Computed values

1. F/Al(110) at a coverage of 2.2 atoms/nm², recoil ejection of F from the surface, individual trajectory of fluorine recoiling perpendicularly outward from the very top of the slab, initial kinetic energy 7.01 eV, 1 F–Al bond to the surface, 0 K, 0.90 nm² cell: r²SCAN molecular dynamics upward displacement of the F atom at 6.65 fs 0.54 angstrom, upward displacement of the F atom at 14.4 fs 1.07 angstrom, upward displacement of the F atom at 21.99 fs 1.51 angstrom, upward displacement of the F atom at 32.55 fs 2.04 angstrom, upward displacement of the F atom at 44.51 fs 2.58 angstrom, upward displacement of the F atom at 55.23 fs 3.03 angstrom